binary-encounter-Bethe (BEB) theory on G0W0 levels//ωB97X-D3(BJ) gives gaseous Ti(SiH3)(OMe)3 (name: trimethoxo(silyl)titanium) (remark: not checked against measurements) a total electron-impact ionization cross section at 70 eV of 23.3 Å², a total electron-impact ionization cross section at 100 eV of 22.8 Å², a total electron-impact ionization cross section at 200 eV of 18.4 Å², a total electron-impact ionization cross section at 500 eV of 10.9 Å² and a total electron-impact ionization cross section at 1000 eV of 6.66 Å².